Simulation summary

With r2SCAN+rVV10, we obtain for t-HfO2:Ba (P42/nmc) with 3.12% Ba on the cation sublattice and 1.56% charge-compensating V_O on the O sublattice (lattice-matched to the polar phase's (111) plane under -3% biaxial strain, own minimum-energy orientation, cation disorder from a single Hf31BaO63 SQS) (remark: the tetragonal cell is distorted, and is tetragonal only on average) a mean Bader charge of Ba of 1.53 e, a mean Bader charge of Hf of 2.73 e and a mean Bader charge of O of -1.36 e. With r2SCAN+rVV10, we obtain for t-Hf0.5Zr0.5O2:Ba (P42/nmc) with 3.12% Ba on the cation sublattice and 1.56% charge-compensating V_O on the O sublattice (lattice-matched to the polar phase's (111) plane under -3% biaxial strain, own minimum-energy orientation, cation disorder from a single Zr16Hf15BaO63 SQS) (remark: the tetragonal cell is distorted, and is tetragonal only on average) a mean Bader charge of Ba of 1.54 e, a mean Bader charge of Hf of 2.72 e, a mean Bader charge of Zr of 2.68 e and a mean Bader charge of O of -1.35 e. Calculations on Ba-doped antipolar orthorhombic Pbca ZrO2 with 3.12% Ba on the cation sites and 1.56% charge-compensating O vacancies on the O sites (lattice-matched to the polar phase's (001) plane under -1% biaxial strain, own minimum-energy orientation, cation disorder from a single Zr31BaO63 SQS) with r2SCAN+rVV10 yield a mean Bader charge of Ba of 1.53 e, a mean Bader charge of Zr of 2.68 e and a mean Bader charge of O of -1.34 e. With r2SCAN+rVV10, we obtain for t-ZrO2:Ba (P42/nmc) with 6.25% Ba on the cation sublattice and 3.12% charge-compensating V_O on the O sublattice (lattice-matched to the polar phase's (111) plane under -2% biaxial strain, own minimum-energy orientation, cation disorder from a single Zr30Ba2O62 SQS) (remark: the tetragonal cell is distorted, and is tetragonal only on average) a mean Bader charge of Ba of 1.54 e, a mean Bader charge of Zr of 2.68 e and a mean Bader charge of O of -1.35 e.